r²SCAN+D3(BJ)-ATM predicts that an Al atom occupying a Cu lattice site (Al_Cu) in CuMoO4-III (substitution level 1/4) (remark: not the ground state; doubtful: it includes the strain energy of another functional's geometry) has a substitution energy E_sub of -6.01 eV.
HSE06 predicts that Lu4SO7 in Cm has a bulk modulus of 113 GPa.